Computed values

- Ba4Ga2O [P2_1/m], aluminum on the gallium site (Al_Ga) (7-fold site), 1 in 8: r2SCAN substitution energy 0.48 eV
- Cu2ZnSnS4 [I-4], Te substituting for S, 1 in 16: HSE06 substitution energy 0.87 eV
- Ga3AlP2Sb2 [R3m], Zn substituting for Ga (site 1 of 3), 1 in 12: HSE06 substitution energy 0.31 eV
- SrMgAuAg [R3m], hafnium on the strontium site (Hf_Sr), 1 in 13: r2SCAN+SOC (remark: doubtful: it includes the strain energy of another functional's geometry) substitution energy 2.03 eV
- Hf3Fe2In3 [P31m], Cd substituting for In, 1 in 9: r2SCAN substitution energy 0.45 eV
- monocalcium silicate-walstromite, bismuth on the silicon site (Bi_Si) (site 1 of 3), 1 in 6: HSE06 substitution energy 8.35 eV
- K3SeO4F [I4/mcm], bromine on the fluorine site (Br_F), 1 in 4: PBEsol+D3 (remark: doubtful: the cell isn't fully relaxed) substitution energy 2.26 eV
- Cs3FeBr5 [I4/mcm], chlorine on the bromine site (Cl_Br) (next to 1 Fe), 1 in 20: r2SCAN substitution energy -0.35 eV
- Fe4NiAl5 [P4/mmm], Pt substituting for Ni, 1 in 4: PBEsol substitution energy -0.63 eV
- MoReSn2S8 [P1], germanium on the tin site (Ge_Sn) (site 1 of 2), 1 in 6: r2SCAN+rVV10 substitution energy 0.51 eV
- Pt4S3Se3Te2 [P1], vanadium on the platinum site (next to 5 S and 1 Se), 1 in 8: PBEsol (remark: doubtful: it includes the strain energy of another functional's geometry) substitution energy -0.74 eV
- Zr2Pt2GaAl [P-6m2], silicon on the gallium site (Si_Ga), 1 in 6: r2SCAN substitution energy -0.10 eV
- thortveitite-type scandium digermanate, palladium on the germanium site (Pd_Ge), 1 in 6: HSE06 (remark: doubtful: two programs disagree under PBEsol) substitution energy 6.40 eV
- Hf5Ga2C3 [C2/m], P substituting for C (site 2 of 2), 1 in 9: PET-OMat-S (machine-learned potential) substitution energy 0.62 eV
- A15 niobium-three-tin [Pm-3n], vanadium on the tin site, 1 in 8: PET-OMat-S (machine-learned potential) substitution energy 0.59 eV
- CaLa2Cu3 [P4/mmm], strontium on the lanthanum site (Sr_La), 1 in 8: PBEsol substitution energy 0.31 eV
- D022 TaPd3 [I4/mmm], Ca substituting for Pd (site 2 of 2), 1 in 27: r2SCAN substitution energy 2.48 eV
- Ga6AlP6As [R3m], silicon on the gallium site (Si_Ga) (site 3 of 6), 1 in 18: SevenNet-0 (machine-learned potential) substitution energy 0.56 eV
- B1 yttrium(III) nitride, chromium on the yttrium site (Cr_Y), 1 in 16: SevenNet-l3i5 (machine-learned potential) substitution energy 4.32 eV
- Ni3Bi2Se2 [I2_13], tellurium on the selenium site (Te_Se), 1 in 8: optB88-vdW (remark: doubtful: it includes the strain energy of another functional's geometry) substitution energy 0.54 eV
- Sc3FeSi3 [C2/m], Ta substituting for Sc (10-fold site), 1 in 18: PBEsol substitution energy 0.68 eV
- GaAl7P8 [P-42m], mercury on the aluminum site (Hg_Al) (site 2 of 4), 1 in 14: r2SCAN substitution energy 2.70 eV
- hexagonal Y3Ge5 [P-62c], calcium on the yttrium site (Ca_Y), 1 in 12: HSE06 (remark: doubtful: it includes the strain energy of another functional's geometry) substitution energy 1.06 eV
- Sc2Ru3Co [R-3m], iron on the cobalt site (Fe_Co), 1 in 4: PET-OMat-S (machine-learned potential) substitution energy 0.13 eV
- PtNiAl2 [I-4m2], zinc on the platinum site (Zn_Pt), 1 in 9: MACE-MPA-0 (machine-learned potential) substitution energy 1.63 eV
- La2Fe3 [P-3m1], Ru substituting for Fe (6-fold site), 1 in 18: PBEsol substitution energy 0.12 eV
- MgHgSi2P4 [I-4], indium on the magnesium site (In_Mg), 1 in 8: r2SCAN+D3(BJ) (remark: doubtful) substitution energy 1.90 eV
- Mn3CoAl4 [P4/mmm], cadmium on the aluminum site (Cd_Al) (12-fold site), 1 in 16: r2SCAN+rVV10 substitution energy 1.32 eV
- TiRh3In2 [P4/mmm], tantalum on the titanium site (Ta_Ti), 1 in 4: PBEsol substitution energy 0.88 eV
- Cu3Zn [P6_3/mmc], nickel on the zinc site (Ni_Zn), 1 in 6: PBEsol substitution energy 0.40 eV
- CuGa2Te4 [P-42m], iodine on the tellurium site (I_Te), 1 in 16: PET-OMat-S (machine-learned potential) substitution energy -0.35 eV
- zinc-blende indium mononitride, phosphorus on the nitrogen site (P_N), 1 in 16: LDA (remark: doubtful: it includes the strain energy of another functional's geometry) substitution energy 0.90 eV